## CdTe (F4̄3m), full 60° dislocation, Burgers vector 1/2⟨110⟩, line along ⟨110⟩, glide plane (111), core structure: glide set, with a 5/7 ring and a single period, dipole array with cores 22 Å apart
r²SCAN results
remark: not checked against measurements
smallest Cd-Te bond distance at the Te core of the dislocation: 2.77 Å
d_max(Cd–Te) at the Te core: 3.01 Å
d_Te-Te (Te core): 2.81 Å